DFT results

EAM (force field) predicts that hexagonal Au2PtPd in P-6m2 (SL with (m, n) = (4, 4)) has an atomic volume of 16.0 A^3/atom.
PET-OMAD-S+D3(BJ) (machine-learned potential) predicts that a two-dimensional structure of cadmium iodide (parallel-stacked bilayer, I on top of Cd) has a bilayer binding energy of 0.349 J/m2.
r2SCAN gives a two-dimensional structure of HfSTe a conduction band minimum below the vacuum level of 5.19 eV.
MACE-MPA-0 (machine-learned potential) gives orthorhombic Nb3TaC4 in Pmm2 a heat of formation of -0.48 eV/atom.
SevenNet-0 (machine-learned potential) gives trigonal H2CaCdO2Cl2 in P3m1 (SL with (m, n) = (2, 2)) a heat of formation of -1.68 eV/atom.
AM05 gives B2 cesium bromide (remark: doubtful) a hole conductivity effective mass (directional harmonic mean) of 1.323 m0.
vdW-DF-C09 predicts that tetragonal Ni2LaGe2 in I4/mmm has an atomic volume of 17.1 A^3/atom.
PBE predicts that hexagonal Ta2CN in P-6m2 (SL with (m, n) = (1, 1)) has an atomic volume of 11.3 A^3/atom.
RPBE gives tetragonal PtVNi in P4/nmm (SL with (m, n) = (1, 1)) a magnetic moment of 0.28 Bohr magnetons per atom.
rev-vdW-DF2 predicts that a two-dimensional structure of tin diselenide (untwisted bilayer, Se over a subsurface Se site of the other layer) has an ionization potential (IP) of 6.11 eV.
SevenNet-0 (machine-learned potential) predicts that monoclinic Pt2Co4IrPd in P2/m (SL with (m, n) = (1, 1)) has an atomic volume of 13.4 A^3/atom.
optB88-vdW gives hexagonal lanthanum digermanide in P6/mmm (remark: doubtful: it includes the strain energy of another functional's geometry) a heat of formation of -0.63 eV/atom.
PBE predicts that monoclinic VScSiGe in Pm (SL with (m, n) = (1, 1)) has a heat of formation of -0.51 eV/atom.
r²SCAN+D3(BJ) predicts that a two-dimensional structure of In2SeS (remark: doubtful) has a conduction band minimum below the vacuum level of 4.20 eV.
r²SCAN+SOC predicts that orthorhombic Zn4ThLa in Pmmm (SL with (m, n) = (1, 1)) has an electronic DOS in a window of about ±0.4 eV centered on the Fermi energy of 0.848 states/eV per atom.
PBE gives a two-dimensional structure of tantalum disulfide (parallel-stacked bilayer, S on top of Ta) an electron work function of 5.93 eV.
PET-OMat-S (machine-learned potential) gives tetragonal NbZrC2 in P4/mmm an atomic volume of 12.2 A^3/atom.
PBEsol predicts that tetragonal PbHgCs2F6 in P4/mmm (SL with (m, n) = (1, 1)) has an atomic volume of 21.2 A^3/atom.
r²SCAN+D3(BJ) predicts that Janus SnSSe in P3m1 (remark: doubtful: it includes the strain energy of another functional's geometry) has a heat of formation of -0.49 eV/atom.
r2SCAN gives orthorhombic hafnium silicate in Cmmm a hole conductivity effective mass (directional harmonic mean) of 1.717 m0.
PET-OMat-S+D3(BJ) (machine-learned potential) predicts that a two-dimensional structure of ZnSnTe2 (parallel-stacked bilayer, Te on top of Zn) has a bilayer binding energy of 0.373 J/m2.
r²SCAN+rVV10 predicts that a sheet of WS2 has an a of 3.173 Å, an average nearest-neighbor distance ⟨dNN⟩ of 2.408 Å and a geometric thickness (center to center of the outermost atoms) of 3.127 Å.
HSE06 gives a sheet of MoSeTe (two layers, parallel, Se over Te) (remark: doubtful) a conduction band minimum below the vacuum level of 3.30 eV.
PBE predicts that orthorhombic VTi2ZrSi4 in Pmmm has a theoretical band gap Eg of 0.00 eV.
PBEsol gives CsKNa2Au4 in Pmmm (1 + 1 superlattice) an electronic DOS in a window of about ±0.4 eV centered on the Fermi energy of 0.144 states/eV per atom.
PBE+D3(BJ) gives a two-dimensional structure of SnSb2Se2Te2 (parallel-stacked bilayer, Te on top of Te) an a of 4.166 Å, an average nearest-neighbor distance ⟨dNN⟩ of 2.923 Å, a geometric thickness (center to center of the outermost atoms) of 24.96 Å and a center-to-center interlayer distance of 14.35 Å.
SevenNet-l3i5+D3(BJ) (machine-learned potential) predicts that a sheet of BiSbSeTe2 (two layers, parallel, Te over Sb) has a bilayer binding energy of 0.348 J/m2.
PBE predicts that tetragonal RbCsBr2 in P4/mmm (SL with (m, n) = (3, 3)) has an atomic volume of 39.6 A^3/atom.
PBE+D3(BJ) gives trigonal Cd2SeTe in P3m1 (remark: doubtful: it includes the strain energy of another functional's geometry) a heat of formation of -0.51 eV/atom.
rSCAN predicts that a two-dimensional structure of CrPI (parallel-stacked bilayer, P on top of Cr) (remark: doubtful) has an electron work function of 4.75 eV.
PBE gives Heusler Co2MnSb in Fm-3m a density ρ of 8.981 g cm⁻³, an average nearest-neighbor distance ⟨dNN⟩ of 2.606 Å, an a of 6.017 Å and a mean Sb–neighbor distance (8 nearest neighbors) of 2.606 Å.
r2SCAN gives rhombohedral HgGeO3 in R-3c a theoretical band gap Eg of 0.54 eV.